{"formula": "reaction BaF2(g) + e⁻ → BaF⁺(g) + F(g) + 2e⁻", "xc": "r2SCAN-D4//ωB97X-D3(BJ)", "remark": "not checked against measurements", "thermochemical threshold E_th(0 K) [eV]": 10.76}
{"formula": "gas-phase dissociative electron attachment e⁻ + Mo(allyl)3 → Mo(allyl)2⁻ + allyl", "xc": "B2GP-PLYP-D3(BJ)//ωB97X-D3(BJ)", "remark": "not checked against measurements; a ground state's spin is unsure", "thermochemical threshold E_th(0 K) [eV]": 2.06}
{"formula": "gas-phase dissociative ionization e⁻ + Hf(SiMe3)(OMe)3 → Hf(OMe)3⁺ + SiMe3 + 2 e⁻", "xc": "B2GP-PLYP-D3(BJ)//ωB97X-D3(BJ)", "remark": "not checked against measurements", "thermochemical threshold E_th(0 K) [eV]": 8.77}
{"formula": "the gas-phase dissociative ionization e⁻ + AsH2Et → AsHEt⁺ + H + 2 e⁻", "xc": "r2SCAN-D4//ωB97X-D3(BJ)", "remark": "not checked against measurements", "thermochemical threshold E_th(0 K) [eV]": 10.99}